Calculated properties

| compound | space group | functional | valence spin splitting [meV] | valence spin splitting coefficient α [eV Å] | conduction spin splitting [meV] | conduction spin splitting coefficient α [eV Å] |
|---|---|---|---|---|---|---|
| C8H12O3 | P-1 | r2SCAN+SOC | 0.00 | 0.00 | 0.00 | 0.00 |
| NaGe (sodium germanide) | C2/c | r2SCAN+SOC | 0.00 | 0.00 | 0.00 | 0.00 |